Simulation summary

Formula  Symmetry  System  Method  Remark  Distance from the Ni atom to its nearest neighbour, Te (charge -1) [Å]  Displacement of the Ni atom from the lattice site (charge -1) [Å]
rhombohedral bismuth telluride  R-3m  substitutional Ni impurity at the Bi site  DD-RSH-CAM  this charge state isn't settled  2.84  0.14